*MoO₂I₂ + *H → *MoO₂I + *HI on Mo(110)
functional: harmonic transition-state theory on optB88-vdW//rev-vdW-DF2
remark: the same calculation in rev-vdW-DF2 missed its lab check on barriers; a bond is so stretched that an adsorbate may be little more than its pieces; no saddle, and the path may rise further
lg(k_rev/s⁻¹) at 300 °C, site-normalised, unit coverages: 11.1